Relaxed structures from a DFT study of Zn substituting for Al at the Σ5 (310)[001] symmetric tilt grain boundary in θ-CuAl2

They can include metastable forms and reference structures, such as a clean host or a free molecule. Learned potentials proposed many of the starting structures, and made any amorphous part.

A periodic cell (Al111Cu56Zn), relaxed in r2SCAN with the first 28 atoms held:
168
Lattice="9.5995 0 0 -2.3999 9.4891 0 0 0 26.7024" pbc="T T T"
Cu 1.197 1.057 0
Cu 3.603 1.057 0
Cu 5.996 1.057 0
Cu 8.403 1.057 0
Al 0 3.394 0
Al 4.8 3.394 0
Al 2.4 5.23 0
Al 7.2 5.23 0
Al 0 6.384 0
Al 4.8 6.384 0
Al 2.4 8.301 0
Al 7.2 8.301 0
Al 0 8.804 1.514
Al 4.8 8.804 1.514
Al 2.4 2.554 1.641
Al 7.2 2.554 1.641
Cu -1.173 4.744 1.987
Cu 1.174 4.744 1.987
Cu 3.627 4.744 1.987
Cu 5.973 4.744 1.987
Cu -1.173 4.744 24.716
Cu 1.174 4.744 24.716
Cu 3.627 4.744 24.716
Cu 5.973 4.744 24.716
Al 2.4 2.554 25.062
Al 7.2 2.554 25.062
Al 0 8.804 25.188
Al 4.8 8.804 25.188
Al 0.001 0.729 2.246
Al 4.8 0.729 2.245
Al 2.399 6.948 2.275
Al 7.199 6.949 2.275
Al -0.005 3.115 3.52
Al 4.796 3.116 3.52
Al -0.003 6.302 3.62
Al 4.797 6.302 3.619
Cu -1.198 8.562 3.792
Cu 1.192 8.563 3.792
Cu 3.601 8.562 3.791
Cu 5.992 8.563 3.792
Al 2.398 1.309 4.078
Al 7.199 1.308 4.08
Al 2.398 4.496 4.217
Al 7.197 4.498 4.217
Al 2.387 6.936 5.382
Al 7.187 6.935 5.384
Al -0.006 0.594 5.466
Al 4.794 0.594 5.466
Cu 1.193 2.831 5.735
Cu 3.591 2.829 5.737
Cu 5.993 2.831 5.735
Cu 8.39 2.83 5.737
Al -0.015 5.077 6.006
Al 4.786 5.077 6.005
Al -0.014 8.286 6.056
Al 4.788 8.285 6.055
Al 2.383 1.199 7.302
Al 7.183 1.196 7.298
Al 2.384 4.408 7.348
Al 7.183 4.408 7.355
Cu -1.221 6.655 7.624
Cu 1.177 6.653 7.619
Cu 3.579 6.655 7.618
Cu 5.977 6.654 7.624
Al 2.376 8.889 7.889
Al 7.178 8.889 7.887
Al -0.016 2.547 7.973
Al 4.784 2.548 7.973
Al -0.032 4.987 9.139
Al 4.777 4.986 9.138
Al -0.028 8.171 9.283
Al 4.772 8.171 9.282
Cu 1.18 0.918 9.566
Cu 3.568 0.919 9.565
Cu 5.979 0.918 9.558
Cu 8.369 0.917 9.559
Al 2.374 3.181 9.73
Al 7.172 3.18 9.741
Al 2.375 6.373 9.834
Al 7.173 6.36 9.846
Al -0.032 2.529 11.067
Al 4.774 2.53 11.067
Al 2.37 8.761 11.111
Al 7.17 8.756 11.111
Cu 1.192 4.744 11.348
Cu 3.545 4.743 11.347
Cu 5.994 4.73 11.388
Cu 8.344 4.727 11.388
Al -0.028 6.919 11.721
Al 4.769 6.922 11.72
Al 2.373 0.681 11.847
Al 7.172 0.683 11.839
Al -0.027 1.178 13.355
Al 4.77 1.177 13.354
Zn 2.371 3.036 13.37
Al 7.165 3.111 13.357
Al 0.02 4.167 13.353
Al 4.715 4.18 13.353
Al 2.367 6.048 13.351
Al 7.165 6.085 13.351
Cu -1.234 8.417 13.353
Cu 1.176 8.413 13.352
Cu 3.565 8.419 13.353
Cu 5.97 8.424 13.352
Al 2.371 0.672 14.864
Al 7.17 0.679 14.867
Al -0.029 6.918 14.984
Al 4.767 6.921 14.986
Cu 5.991 4.731 15.318
Cu 8.342 4.729 15.316
Cu 1.19 4.743 15.357
Cu 3.542 4.744 15.358
Al -0.034 2.531 15.641
Al 4.771 2.531 15.639
Al 2.367 8.762 15.595
Al 7.166 8.757 15.596
Al 2.371 6.371 16.872
Al 7.169 6.357 16.861
Al 2.368 3.18 16.979
Al 7.167 3.18 16.966
Cu 1.176 0.917 17.139
Cu 3.564 0.919 17.142
Cu 5.976 0.917 17.145
Cu 8.365 0.917 17.147
Al -0.026 8.172 17.424
Al 4.773 8.172 17.424
Al -0.036 4.987 17.567
Al 4.773 4.986 17.569
Al -0.017 2.548 18.731
Al 4.782 2.548 18.731
Al 2.37 8.888 18.816
Al 7.173 8.888 18.819
Cu -1.223 6.656 19.082
Cu 1.175 6.651 19.086
Cu 3.577 6.657 19.088
Cu 5.974 6.652 19.082
Al 7.184 4.408 19.349
Al 2.381 1.197 19.404
Al 7.18 1.196 19.407
Al 2.385 4.408 19.357
Al -0.014 8.286 20.648
Al 4.788 8.285 20.65
Al -0.02 5.076 20.698
Al 4.782 5.076 20.7
Cu 1.192 2.831 20.968
Cu 3.59 2.827 20.967
Cu 5.993 2.832 20.968
Cu 8.389 2.828 20.965
Al -0.004 0.594 21.237
Al 4.796 0.594 21.237
Al 2.385 6.935 21.323
Al 7.185 6.934 21.321
Al 2.399 4.496 22.485
Al 7.198 4.497 22.485
Al 2.394 1.307 22.625
Al 7.194 1.307 22.623
Cu -1.197 8.561 22.911
Cu 1.193 8.563 22.914
Cu 3.603 8.561 22.911
Cu 5.993 8.563 22.914
Al 0 6.302 23.082
Al 4.801 6.302 23.082
Al -0.004 3.118 23.182
Al 4.797 3.118 23.182
Al 2.399 6.947 24.428
Al 7.199 6.948 24.429
Al 0.002 0.727 24.456
Al 4.802 0.727 24.457

A periodic cell (Al111Cu56Zn), relaxed in r2SCAN with the first 28 atoms held:
168
Lattice="9.5995 0 0 -2.3999 9.4891 0 0 0 26.7024" pbc="T T T"
Cu 1.197 1.057 0
Cu 3.603 1.057 0
Cu 5.996 1.057 0
Cu 8.403 1.057 0
Al 0 3.394 0
Al 4.8 3.394 0
Al 2.4 5.23 0
Al 7.2 5.23 0
Al 0 6.384 0
Al 4.8 6.384 0
Al 2.4 8.301 0
Al 7.2 8.301 0
Al 0 8.804 1.514
Al 4.8 8.804 1.514
Al 2.4 2.554 1.641
Al 7.2 2.554 1.641
Cu -1.173 4.744 1.987
Cu 1.174 4.744 1.987
Cu 3.627 4.744 1.987
Cu 5.973 4.744 1.987
Cu -1.173 4.744 24.716
Cu 1.174 4.744 24.716
Cu 3.627 4.744 24.716
Cu 5.973 4.744 24.716
Al 2.4 2.554 25.062
Al 7.2 2.554 25.062
Al 0 8.804 25.188
Al 4.8 8.804 25.188
Al 0.001 0.73 2.246
Al 4.8 0.729 2.246
Al 2.399 6.949 2.275
Al 7.199 6.948 2.276
Al -0.004 3.117 3.522
Al 4.795 3.116 3.522
Al -0.003 6.302 3.619
Al 4.797 6.301 3.621
Cu -1.199 8.562 3.791
Cu 1.193 8.563 3.792
Cu 3.601 8.562 3.792
Cu 5.992 8.563 3.792
Al 2.398 1.309 4.08
Al 7.197 1.308 4.081
Al 2.397 4.496 4.218
Al 7.197 4.495 4.218
Al 2.386 6.935 5.384
Al 7.187 6.934 5.383
Al -0.006 0.594 5.467
Al 4.793 0.594 5.469
Cu 1.193 2.831 5.738
Cu 3.59 2.829 5.74
Cu 5.992 2.83 5.737
Cu 8.39 2.828 5.739
Al -0.015 5.076 6.005
Al 4.786 5.075 6.007
Al -0.013 8.285 6.056
Al 4.788 8.286 6.056
Al 2.385 1.197 7.304
Al 7.18 1.197 7.304
Al 2.384 4.408 7.354
Al 7.182 4.405 7.354
Cu -1.221 6.652 7.62
Cu 1.177 6.653 7.624
Cu 3.578 6.656 7.621
Cu 5.977 6.651 7.62
Al 2.376 8.892 7.896
Al 7.177 8.889 7.887
Al -0.017 2.548 7.975
Al 4.784 2.547 7.979
Al -0.028 4.986 9.142
Al 4.772 4.986 9.137
Al -0.028 8.178 9.276
Al 4.772 8.175 9.275
Cu 1.18 0.919 9.561
Cu 3.572 0.925 9.573
Cu 5.976 0.922 9.574
Cu 8.367 0.917 9.563
Al 2.376 3.176 9.739
Al 7.169 3.176 9.742
Al 2.372 6.371 9.842
Al 7.176 6.365 9.838
Al -0.029 2.527 11.067
Al 4.77 2.515 11.142
Al 2.37 8.766 11.127
Al 7.171 8.758 11.108
Cu 1.192 4.736 11.376
Cu 3.539 4.727 11.355
Cu 5.999 4.73 11.358
Cu 8.347 4.735 11.377
Al -0.03 6.928 11.708
Al 4.773 6.933 11.708
Al 2.383 0.675 11.845
Al 7.162 0.68 11.847
Al -0.025 1.188 13.354
Zn 4.771 1.168 13.354
Al 2.434 3.099 13.357
Al 7.103 3.104 13.353
Al -0.031 4.144 13.354
Al 4.766 4.396 13.354
Al 2.35 6.086 13.351
Al 7.182 6.093 13.352
Cu -1.233 8.427 13.354
Cu 1.171 8.398 13.353
Cu 3.567 8.399 13.354
Cu 5.972 8.435 13.352
Al 2.379 0.672 14.863
Al 7.16 0.676 14.86
Al -0.033 6.928 14.997
Al 4.772 6.932 14.998
Cu 1.189 4.737 15.331
Cu 5.996 4.731 15.349
Cu 8.343 4.736 15.327
Cu 3.535 4.73 15.351
Al -0.032 2.529 15.64
Al 4.766 2.517 15.565
Al 2.365 8.768 15.58
Al 7.167 8.758 15.599
Al 2.368 6.37 16.866
Al 7.172 6.363 16.869
Al 2.37 3.175 16.968
Al 7.162 3.176 16.967
Cu 1.175 0.918 17.143
Cu 3.567 0.926 17.134
Cu 5.971 0.923 17.129
Cu 8.362 0.918 17.143
Al -0.028 8.179 17.43
Al 4.773 8.178 17.432
Al -0.033 4.986 17.564
Al 4.769 4.986 17.57
Al -0.019 2.548 18.729
Al 4.782 2.548 18.724
Al 2.371 8.892 18.81
Al 7.171 8.888 18.818
Cu -1.223 6.654 19.086
Cu 1.174 6.652 19.083
Cu 3.576 6.657 19.085
Cu 5.974 6.651 19.086
Al 2.381 1.196 19.401
Al 7.176 1.196 19.4
Al 2.385 4.409 19.35
Al 7.183 4.406 19.351
Al -0.013 8.286 20.648
Al 4.787 8.287 20.648
Al -0.019 5.076 20.699
Al 4.781 5.074 20.698
Cu 1.192 2.832 20.965
Cu 3.589 2.827 20.963
Cu 5.991 2.831 20.966
Cu 8.389 2.826 20.964
Al -0.004 0.594 21.236
Al 4.794 0.593 21.234
Al 2.384 6.934 21.322
Al 7.185 6.932 21.323
Al 2.397 4.496 22.484
Al 7.198 4.495 22.485
Al 2.393 1.307 22.622
Al 7.193 1.306 22.622
Cu -1.198 8.562 22.911
Cu 1.193 8.563 22.913
Cu 3.602 8.561 22.91
Cu 5.993 8.563 22.913
Al 0.001 6.302 23.082
Al 4.8 6.302 23.081
Al -0.004 3.119 23.181
Al 4.795 3.118 23.18
Al 2.399 6.948 24.428
Al 7.198 6.947 24.428
Al 0.002 0.728 24.456
Al 4.801 0.727 24.456

A periodic cell (Al111Cu56Zn), relaxed in r2SCAN with the first 28 atoms held:
168
Lattice="9.5995 0 0 -2.3999 9.4891 0 0 0 26.7024" pbc="T T T"
Cu 1.197 1.057 0
Cu 3.603 1.057 0
Cu 5.996 1.057 0
Cu 8.403 1.057 0
Al 0 3.394 0
Al 4.8 3.394 0
Al 2.4 5.23 0
Al 7.2 5.23 0
Al 0 6.384 0
Al 4.8 6.384 0
Al 2.4 8.301 0
Al 7.2 8.301 0
Al 0 8.804 1.514
Al 4.8 8.804 1.514
Al 2.4 2.554 1.641
Al 7.2 2.554 1.641
Cu -1.173 4.744 1.987
Cu 1.174 4.744 1.987
Cu 3.627 4.744 1.987
Cu 5.973 4.744 1.987
Cu -1.173 4.744 24.716
Cu 1.174 4.744 24.716
Cu 3.627 4.744 24.716
Cu 5.973 4.744 24.716
Al 2.4 2.554 25.062
Al 7.2 2.554 25.062
Al 0 8.804 25.188
Al 4.8 8.804 25.188
Al 0.001 0.731 2.246
Al 4.8 0.73 2.246
Al 2.399 6.949 2.275
Al 7.198 6.949 2.276
Al -0.004 3.117 3.524
Al 4.795 3.117 3.523
Al -0.003 6.303 3.618
Al 4.797 6.302 3.622
Cu -1.199 8.563 3.791
Cu 1.192 8.564 3.792
Cu 3.601 8.563 3.791
Cu 5.992 8.564 3.792
Al 2.398 1.31 4.081
Al 7.198 1.31 4.08
Al 2.397 4.496 4.219
Al 7.197 4.497 4.219
Al 2.387 6.935 5.382
Al 7.187 6.936 5.381
Al -0.007 0.595 5.467
Al 4.793 0.594 5.467
Cu 1.193 2.831 5.74
Cu 3.591 2.829 5.742
Cu 5.992 2.831 5.739
Cu 8.389 2.829 5.741
Al -0.014 5.077 6.005
Al 4.785 5.076 6.008
Al -0.012 8.287 6.055
Al 4.786 8.288 6.056
Al 2.384 1.198 7.306
Al 7.182 1.198 7.306
Al 2.386 4.405 7.359
Al 7.179 4.405 7.358
Cu -1.221 6.655 7.617
Cu 1.178 6.653 7.62
Cu 3.58 6.655 7.62
Cu 5.977 6.653 7.62
Al 2.378 8.89 7.89
Al 7.177 8.892 7.891
Al -0.016 2.549 7.979
Al 4.784 2.543 7.985
Al -0.028 4.985 9.135
Al 4.774 4.991 9.152
Al -0.027 8.175 9.275
Al 4.774 8.178 9.276
Cu 1.179 0.923 9.567
Cu 3.57 0.91 9.566
Cu 5.979 0.911 9.564
Cu 8.371 0.926 9.566
Al 2.394 3.177 9.75
Al 7.154 3.177 9.746
Al 2.376 6.362 9.834
Al 7.173 6.365 9.833
Al -0.029 2.539 11.1
Zn 4.773 2.541 11.069
Al 7.171 8.748 11.106
Al 2.371 8.752 11.105
Cu 1.202 4.735 11.356
Cu 8.338 4.732 11.354
Cu 3.547 4.759 11.384
Cu 5.994 4.761 11.383
Al -0.027 6.932 11.715
Al 4.771 6.934 11.714
Al 2.361 0.684 11.838
Al 7.185 0.674 11.835
Al 4.776 1.185 13.316
Al 4.769 4.092 13.33
Cu 1.173 8.439 13.348
Al -0.031 1.168 13.354
Al 2.296 3.107 13.379
Al 7.242 3.102 13.38
Al -0.032 4.387 13.355
Al 2.385 6.097 13.35
Al 7.149 6.091 13.352
Cu -1.234 8.422 13.353
Cu 3.567 8.429 13.352
Cu 5.974 8.416 13.355
Al 2.364 0.677 14.865
Al 7.177 0.672 14.869
Al -0.027 6.936 14.99
Al 4.767 6.922 14.992
Cu 3.547 4.728 15.308
Cu 5.988 4.729 15.311
Cu 1.199 4.743 15.353
Cu 8.336 4.742 15.354
Al -0.032 2.539 15.605
Al 4.77 2.518 15.626
Al 2.368 8.764 15.59
Al 7.167 8.752 15.601
Al 2.379 6.367 16.863
Al 7.164 6.361 16.869
Al 2.372 3.178 16.964
Al 7.164 3.179 16.968
Cu 1.173 0.921 17.14
Cu 3.565 0.918 17.14
Cu 5.977 0.918 17.141
Cu 8.368 0.924 17.144
Al -0.028 8.176 17.431
Al 4.776 8.175 17.424
Al -0.03 4.989 17.573
Al 4.77 4.983 17.553
Al -0.018 2.55 18.729
Al 4.783 2.549 18.727
Al 2.375 8.887 18.814
Al 7.169 8.888 18.816
Cu 5.974 6.647 19.082
Cu -1.222 6.657 19.087
Cu 1.176 6.652 19.083
Cu 3.578 6.651 19.08
Al 2.386 4.406 19.349
Al 2.379 1.196 19.403
Al 7.182 1.195 19.405
Al 7.185 4.407 19.351
Al -0.012 8.285 20.649
Al 4.788 8.283 20.646
Al -0.018 5.076 20.699
Al 4.782 5.075 20.699
Cu 1.193 2.831 20.966
Cu 3.591 2.826 20.963
Cu 5.992 2.831 20.966
Cu 8.39 2.828 20.966
Al -0.005 0.593 21.236
Al 4.797 0.592 21.234
Al 2.386 6.933 21.321
Al 7.185 6.933 21.322
Al 2.398 4.496 22.484
Al 7.199 4.496 22.485
Al 2.395 1.306 22.621
Al 7.194 1.306 22.623
Cu -1.197 8.561 22.911
Cu 1.193 8.563 22.913
Cu 3.602 8.561 22.91
Cu 5.993 8.563 22.913
Al 0 6.302 23.081
Al 4.8 6.302 23.081
Al -0.004 3.119 23.181
Al 4.796 3.119 23.18
Al 2.399 6.948 24.428
Al 7.199 6.947 24.428
Al 0.002 0.727 24.456
Al 4.802 0.727 24.455

A periodic cell (Al111Cu56Zn), relaxed in r2SCAN with the first 28 atoms held:
168
Lattice="9.5995 0 0 -2.3999 9.4891 0 0 0 26.7024" pbc="T T T"
Cu 1.197 1.057 0
Cu 3.603 1.057 0
Cu 5.996 1.057 0
Cu 8.403 1.057 0
Al 0 3.394 0
Al 4.8 3.394 0
Al 2.4 5.23 0
Al 7.2 5.23 0
Al 0 6.384 0
Al 4.8 6.384 0
Al 2.4 8.301 0
Al 7.2 8.301 0
Al 0 8.804 1.514
Al 4.8 8.804 1.514
Al 2.4 2.554 1.641
Al 7.2 2.554 1.641
Cu -1.173 4.744 1.987
Cu 1.174 4.744 1.987
Cu 3.627 4.744 1.987
Cu 5.973 4.744 1.987
Cu -1.173 4.744 24.716
Cu 1.174 4.744 24.716
Cu 3.627 4.744 24.716
Cu 5.973 4.744 24.716
Al 2.4 2.554 25.062
Al 7.2 2.554 25.062
Al 0 8.804 25.188
Al 4.8 8.804 25.188
Al 0.001 0.731 2.246
Al 4.8 0.731 2.246
Al 2.399 6.949 2.276
Al 7.199 6.949 2.276
Al -0.005 3.118 3.521
Al 4.795 3.117 3.521
Al -0.003 6.303 3.62
Al 4.797 6.303 3.621
Cu -1.199 8.564 3.791
Cu 1.192 8.565 3.791
Cu 3.601 8.564 3.791
Cu 5.992 8.565 3.792
Al 2.398 1.311 4.08
Al 7.198 1.311 4.08
Al 2.397 4.5 4.217
Al 7.197 4.5 4.217
Al 2.387 6.937 5.384
Al 7.186 6.936 5.383
Al -0.006 0.597 5.466
Al 4.793 0.598 5.465
Cu 1.192 2.836 5.734
Cu 3.59 2.834 5.736
Cu 5.992 2.835 5.735
Cu 8.389 2.833 5.738
Al -0.015 5.081 6.006
Al 4.785 5.082 6.007
Al -0.013 8.288 6.054
Al 4.786 8.289 6.055
Al 2.382 1.202 7.297
Al 7.181 1.202 7.3
Al 2.382 4.414 7.35
Al 7.182 4.414 7.35
Cu -1.222 6.66 7.621
Cu 1.176 6.659 7.622
Cu 3.577 6.662 7.623
Cu 5.976 6.659 7.624
Al 2.375 8.896 7.89
Al 7.176 8.895 7.891
Al -0.016 2.556 7.974
Al 4.782 2.552 7.973
Al -0.029 4.995 9.14
Al 4.771 4.99 9.137
Al -0.029 8.185 9.278
Al 4.771 8.178 9.285
Cu 1.178 0.93 9.552
Cu 3.568 0.93 9.553
Cu 5.977 0.921 9.561
Cu 8.367 0.923 9.561
Al 2.372 3.181 9.731
Al 7.171 3.183 9.733
Al 2.371 6.374 9.842
Al 7.175 6.38 9.843
Al -0.03 2.532 11.071
Al 4.772 2.535 11.074
Al 2.345 8.771 11.116
Al 7.193 8.776 11.117
Cu 1.196 4.734 11.368
Cu 3.54 4.734 11.363
Cu 5.996 4.741 11.364
Cu 8.341 4.736 11.366
Al -0.028 6.923 11.724
Al 4.768 6.928 11.718
Zn 2.371 0.659 11.844
Al 7.17 0.676 11.839
Al -0.002 1.166 13.344
Al 4.741 1.166 13.342
Al -0.033 4.22 13.349
Al 4.765 4.246 13.349
Al 2.372 3.093 13.397
Al 7.16 3.086 13.355
Al 2.366 6.081 13.353
Al 7.164 6.081 13.354
Cu -1.237 8.394 13.373
Cu 1.172 8.396 13.373
Cu 3.563 8.425 13.351
Cu 5.972 8.427 13.35
Al 2.369 0.654 14.869
Al 7.169 0.679 14.864
Al -0.032 6.911 15.004
Al 4.767 6.922 14.985
Cu 1.191 4.724 15.338
Cu 3.539 4.729 15.339
Cu 5.992 4.729 15.338
Cu 8.338 4.722 15.335
Al -0.033 2.517 15.624
Al 4.768 2.521 15.619
Al 2.37 8.755 15.599
Al 7.161 8.755 15.598
Al 2.369 6.357 16.869
Al 7.171 6.357 16.869
Al 2.367 3.169 16.97
Al 7.165 3.171 16.972
Cu 1.175 0.911 17.145
Cu 3.565 0.913 17.146
Cu 5.973 0.912 17.143
Cu 8.364 0.912 17.146
Al -0.027 8.169 17.435
Al 4.772 8.166 17.424
Al -0.032 4.98 17.566
Al 4.768 4.978 17.567
Al -0.019 2.542 18.73
Al 4.781 2.542 18.731
Al 2.372 8.882 18.819
Al 7.17 8.881 18.819
Cu -1.223 6.647 19.088
Cu 1.175 6.643 19.087
Cu 3.577 6.649 19.086
Cu 5.973 6.644 19.084
Al 2.38 1.191 19.407
Al 7.178 1.191 19.406
Al 2.385 4.4 19.351
Al 7.183 4.402 19.354
Al -0.013 8.279 20.649
Al 4.787 8.28 20.648
Al -0.019 5.07 20.702
Al 4.78 5.07 20.701
Cu 1.191 2.827 20.967
Cu 3.589 2.822 20.966
Cu 5.991 2.827 20.968
Cu 8.389 2.822 20.967
Al -0.005 0.59 21.238
Al 4.795 0.59 21.238
Al 2.386 6.929 21.323
Al 7.184 6.93 21.323
Al 2.398 4.492 22.485
Al 7.197 4.492 22.486
Al 2.394 1.304 22.624
Al 7.193 1.304 22.625
Cu -1.198 8.559 22.912
Cu 1.193 8.56 22.914
Cu 3.602 8.559 22.911
Cu 5.992 8.561 22.914
Al 0 6.3 23.082
Al 4.8 6.3 23.081
Al -0.004 3.116 23.183
Al 4.796 3.117 23.182
Al 2.399 6.946 24.429
Al 7.198 6.947 24.429
Al 0.002 0.726 24.456
Al 4.802 0.726 24.456

A periodic cell (Al111Cu56Zn), relaxed in r2SCAN with the first 28 atoms held:
168
Lattice="9.5995 0 0 -2.3999 9.4891 0 0 0 26.7024" pbc="T T T"
Cu 1.197 1.057 0
Cu 3.603 1.057 0
Cu 5.996 1.057 0
Cu 8.403 1.057 0
Al 0 3.394 0
Al 4.8 3.394 0
Al 2.4 5.23 0
Al 7.2 5.23 0
Al 0 6.384 0
Al 4.8 6.384 0
Al 2.4 8.301 0
Al 7.2 8.301 0
Al 0 8.804 1.514
Al 4.8 8.804 1.514
Al 2.4 2.554 1.641
Al 7.2 2.554 1.641
Cu -1.173 4.744 1.987
Cu 1.174 4.744 1.987
Cu 3.627 4.744 1.987
Cu 5.973 4.744 1.987
Cu -1.173 4.744 24.716
Cu 1.174 4.744 24.716
Cu 3.627 4.744 24.716
Cu 5.973 4.744 24.716
Al 2.4 2.554 25.062
Al 7.2 2.554 25.062
Al 0 8.804 25.188
Al 4.8 8.804 25.188
Al 0.001 0.732 2.247
Al 4.8 0.731 2.246
Al 2.399 6.949 2.275
Al 7.199 6.948 2.276
Al -0.004 3.118 3.521
Al 4.795 3.117 3.52
Al -0.003 6.303 3.619
Al 4.796 6.303 3.621
Cu -1.199 8.564 3.79
Cu 1.192 8.565 3.792
Cu 3.601 8.564 3.791
Cu 5.992 8.565 3.791
Al 2.397 1.311 4.08
Al 7.198 1.311 4.079
Al 2.397 4.502 4.218
Al 7.197 4.5 4.216
Al 2.386 6.939 5.387
Al 7.186 6.937 5.383
Al -0.006 0.6 5.461
Al 4.793 0.6 5.462
Cu 1.192 2.838 5.737
Cu 3.589 2.836 5.736
Cu 5.992 2.837 5.733
Cu 8.39 2.834 5.737
Al -0.013 5.084 6.008
Al 4.783 5.083 6.009
Al -0.013 8.29 6.054
Al 4.786 8.29 6.055
Al 2.383 1.202 7.298
Al 7.181 1.203 7.298
Al 7.182 4.415 7.349
Al 2.382 4.417 7.353
Cu -1.221 6.662 7.621
Cu 1.177 6.664 7.629
Cu 3.576 6.665 7.627
Cu 5.975 6.66 7.622
Al 2.376 8.904 7.888
Al 7.175 8.897 7.885
Al -0.018 2.55 7.974
Al 4.783 2.559 7.969
Al -0.025 4.991 9.135
Al 4.767 4.996 9.14
Al -0.024 8.184 9.284
Al 4.767 8.184 9.283
Cu 3.567 0.936 9.549
Cu 5.98 0.935 9.549
Cu 1.177 0.922 9.565
Cu 8.369 0.923 9.565
Al 2.37 3.186 9.733
Al 7.174 3.184 9.732
Al 7.172 6.369 9.836
Al 2.374 6.409 9.858
Al -0.028 2.536 11.091
Al 4.769 2.538 11.06
Zn 2.369 8.778 11.125
Al 7.17 8.754 11.109
Cu 1.198 4.745 11.358
Cu 3.542 4.744 11.368
Cu 5.993 4.74 11.371
Cu 8.339 4.736 11.359
Al -0.025 6.931 11.722
Al 4.764 6.927 11.719
Al 2.378 0.666 11.834
Al 7.164 0.66 11.832
Al 4.772 1.158 13.336
Al 4.765 4.176 13.346
Al -0.032 1.167 13.35
Al 2.334 3.091 13.355
Al 7.199 3.088 13.356
Al -0.032 4.31 13.352
Al 2.373 6.085 13.359
Al 7.158 6.083 13.353
Cu -1.235 8.418 13.353
Cu 1.171 8.417 13.373
Cu 3.565 8.409 13.374
Cu 5.971 8.414 13.352
Al 2.366 0.673 14.867
Al 7.172 0.668 14.868
Al -0.035 6.919 14.99
Al 4.769 6.911 14.99
Cu 1.194 4.728 15.349
Cu 3.541 4.72 15.33
Cu 5.99 4.722 15.327
Cu 8.337 4.728 15.345
Al -0.032 2.525 15.615
Al 4.768 2.514 15.625
Al 2.366 8.748 15.606
Al 7.166 8.745 15.599
Al 2.373 6.351 16.873
Al 7.167 6.354 16.869
Al 2.367 3.169 16.973
Al 7.166 3.171 16.972
Cu 1.173 0.91 17.141
Cu 3.564 0.911 17.146
Cu 5.975 0.911 17.144
Cu 8.366 0.913 17.145
Al -0.027 8.167 17.43
Al 4.773 8.166 17.426
Al -0.033 4.978 17.572
Al 4.769 4.976 17.563
Al -0.018 2.541 18.731
Al 4.782 2.542 18.731
Al 2.373 8.88 18.817
Al 7.17 8.882 18.82
Cu -1.223 6.649 19.088
Cu 1.175 6.644 19.088
Cu 3.578 6.646 19.086
Cu 5.974 6.642 19.084
Al 2.379 1.191 19.405
Al 7.18 1.19 19.406
Al 2.384 4.4 19.353
Al 7.185 4.4 19.352
Al -0.013 8.28 20.65
Al 4.788 8.279 20.648
Al -0.018 5.069 20.7
Al 4.782 5.069 20.701
Cu 1.192 2.826 20.969
Cu 3.59 2.821 20.966
Cu 5.992 2.826 20.968
Cu 8.389 2.822 20.968
Al -0.005 0.59 21.239
Al 4.796 0.588 21.236
Al 2.386 6.928 21.324
Al 7.185 6.929 21.324
Al 2.398 4.491 22.486
Al 7.197 4.492 22.485
Al 2.394 1.303 22.625
Al 7.194 1.303 22.625
Cu -1.197 8.559 22.912
Cu 1.193 8.56 22.914
Cu 3.602 8.558 22.911
Cu 5.993 8.56 22.914
Al 0 6.3 23.081
Al 4.8 6.299 23.081
Al -0.004 3.116 23.183
Al 4.796 3.116 23.183
Al 2.399 6.946 24.429
Al 7.199 6.947 24.43
Al 0.002 0.726 24.456
Al 4.802 0.726 24.456
